Calculations on the gas-phase reaction SbH2(NHtBu) → SbH2(NH2) + Me2C=CH2 with r2SCAN-D4//PBE0-D3(BJ) (remark: not checked against measurements) yield a reaction enthalpy at 298 K of 63.4 kJ/mol.

With ωB97M(2)//PBE0-D3(BJ), we obtain for the gas-phase reaction TiH4 + H2O → TiH3(OH) + H2 (remark: not checked against measurements) a reaction enthalpy at 298 K of -206.9 kJ/mol.

Calculations on the gas-phase reaction Al(dmap)I2 → Al(CH3NCH2CH(CH3)O)I2 + CH3 (dmap: 1-dimethylamino-2-propoxide) with r2SCAN-D4//PBE0-D3(BJ) (remark: not checked against measurements) yield a reaction enthalpy at 298 K of 277.5 kJ/mol.

Calculations on the gas-phase reaction Ge(OMe)2 → GeH(OMe) + HCHO with r2SCAN-D4//PBE0-D3(BJ) (remark: not checked against measurements) yield a reaction enthalpy at 298 K of 202.2 kJ/mol.

With PW6B95-D3(BJ)//ωB97X-D3(BJ), we obtain for the gas-phase silylation Ru(acac)2(CO)2 + SiH4 → Ru(SiH3)(acac)(CO)2 + Hacac (Hacac: acetylacetone (enol), acac: acetylacetonate) (remark: not checked against measurements) a reaction enthalpy at 298 K of 5.0 kJ/mol.

Calculations on the gas-phase oxidative addition Pt(CH3)2(cod) + Si2H6 → Pt(SiH3)2(CH3)2(cod) (cod: 1,5-cyclooctadiene) with r2SCAN-D4//ωB97X-D3(BJ) (remark: the same calculation in ωB97M-V missed its lab check on transition metals' reaction enthalpies) yield a reaction enthalpy at 298 K of -28.3 kJ/mol.

Calculations on the gas-phase reaction RhCp(cod) + H2 → RhH(cod) + CpH (cod: 1,5-cyclooctadiene) with CCSD(T)//PBE0-D3(BJ) (remark: not checked against measurements) yield a reaction enthalpy at 298 K of 223.6 kJ/mol.

With CCSD(T)//PBE0-D3(BJ), we obtain for the gas-phase reaction Ni(acac)2 → Ni(acac)(CH3) + CH3C(O)CHCO (acac: acetylacetonate) (remark: not checked against measurements; a ground state's spin is unsure; the program warned about an electronic state) a reaction enthalpy at 298 K of 302.3 kJ/mol.

Calculations on the homogeneous gas-phase protolytic reaction between TiCl4 and CH3OH producing Ti(CH3O)Cl3 and HCl with PW6B95-D3(BJ)//ωB97X-D3(BJ) (remark: the same calculation in ωB97M-V missed its lab check on transition metals' reaction enthalpies) yield a reaction enthalpy at 298 K of -17.9 kJ/mol.

With r2SCAN-D4//PBE0-D3(BJ), we obtain for the gas-phase reaction MoOBr3 + NH3 → MoOBr2(NH2) + HBr (remark: not checked against measurements) a reaction enthalpy at 298 K of 48.4 kJ/mol.

With RPBE//PBE0-D3(BJ), we obtain for the gas-phase reaction NbH3Cp2 → NbH2(cyclo[CCHCHCHCH])Cp + H2 (remark: not checked against measurements) a reaction enthalpy at 298 K of 216.3 kJ/mol.

Calculations on the vapor-phase ligand metathesis of SnCl2 with Zn(C2H5)2 giving Sn(C2H5)Cl and Zn(C2H5)Cl with PW6B95-D3(BJ)//ωB97X-D3(BJ) (remark: not checked against measurements) yield a reaction enthalpy at 298 K of -6.2 kJ/mol.